DFT results

Task: estimate the r2SCAN+rVV10 with HSE06 band edges result for Al vacancy in In2AlSb3 (I-4m2) (remark: further charges may be stable).
Answer: transition level ε(−2/+1) measured from the VBM 0.31 eV, transition level ε(−2/+1) measured down from the CBM 0.63 eV, transition level ε(−3/−2) measured from the VBM 0.58 eV and transition level ε(−3/−2) measured down from the CBM 0.36 eV

Q: What does DFT-HSE06 give for O_i–P_Si in 4H-SiC?
A: The transition level ε(−1/+1) measured from the VBM is 2.27 eV and the transition level ε(−1/+1) measured down from the CBM is 0.87 eV.

Q: What does DFT-HSE06 give for Li on Ca's site in SrCa2BiN (P4/mmm)?
A: The transition level ε(−1/0) measured from the VBM is 0.00 eV and the transition level ε(−1/0) measured down from the CBM is 0.83 eV.

Task: estimate the r2SCAN with HSE06 band edges result for F on O's site in LaSb5O12 (R-3m) (site 18h at 0.12 0.88 0.13).
Answer: transition level ε(−1/+1) measured from the VBM 3.55 eV and transition level ε(−1/+1) measured down from the CBM 1.15 eV

Task: estimate the DFT-HSE06 result for the point defect La_Sr in orthorhombic SrBi2Ta2O9 (Cmc21, orthorhombic).
Answer: transition level ε(0/+1) measured from the VBM 3.77 eV and transition level ε(0/+1) measured down from the CBM 0.00 eV

Q: What does r2SCAN+rVV10 with HSE06 band edges give for the point defect V_La in La4N2Se3 (C2/c, monoclinic) (Wyckoff position 8f (0.16, 0.42, 0.57))?
A: The transition level ε(+2/+3) measured from the VBM is 0.94 eV and the transition level ε(+2/+3) measured down from the CBM is 1.45 eV.

Task: estimate the DFT-HSE06 result for the point defect S_Zn in ordered Cd0.5Zn0.5S (Pna21, orthorhombic).
Answer: transition level ε(−2/−1) measured from the VBM 2.13 eV and transition level ε(−2/−1) measured down from the CBM 0.55 eV

Q: What does DFT-HSE06 give for Mg on Al's site in BaAl(BO3)F2 (P-62c)?
A: The transition level ε(−1/0) measured from the VBM is 1.21 eV and the transition level ε(−1/0) measured down from the CBM is 7.10 eV.

Q: What does DD-RSH-CAM give for the point defect As_Si in CdSiP2 (I-42d, tetragonal)?
A: The transition level ε(0/+1) measured from the VBM is 1.61 eV, the transition level ε(0/+1) measured down from the CBM is 0.43 eV, the transition level ε(−1/0) measured from the VBM is 1.85 eV and the transition level ε(−1/0) measured down from the CBM is 0.19 eV.

Task: estimate the r2SCAN+rVV10 with HSE06 band edges result for the point defect P_Zn in Sr2ZnP2 (Cmc21, orthorhombic) (remark: further charges may be stable).
Answer: transition level ε(−3/−1) measured from the VBM 1.40 eV and transition level ε(−3/−1) measured down from the CBM 0.15 eV

Task: estimate the DD-RSH-CAM result for Li on Ca's site in Ca2HfZrO6 (P21/c).
Answer: transition level ε(−1/0) measured from the VBM 1.84 eV and transition level ε(−1/0) measured down from the CBM 5.41 eV

Q: What does r2SCAN with HSE06 band edges give for Te vacancy in BaGeTeO6 (P312)?
A: The transition level ε(−4/−3) measured from the VBM is 4.48 eV and the transition level ε(−4/−3) measured down from the CBM is 0.54 eV.